According to scalar-relativistic MP2, the Ba–Pb pair (neutral atoms, isolated) (lowest state found, head-on (180° c.m. scattering), c.m. energies) (remark: not checked against measurements; lacks spin-orbit coupling, which matters here) has a distance of closest approach at 1 eV of 2.458 angstrom, a distance of closest approach at 3 eV of 2.252 angstrom, a distance of closest approach at 10 eV of 1.973 angstrom, a distance of closest approach at 30 eV of 1.678 angstrom and a distance of closest approach at 100 eV of 1.343 angstrom.

At the ωB97M(2)//PBE0-D3(BJ) level, the gas-phase reaction Zn(acac)2(py) → Zn(acac)2 + pyridine (acac: acetylacetonato, py: pyridine) (remark: not checked against measurements) shows a bond strength as the dissociation enthalpy at T = 298 K of 46.4 kJ/mol.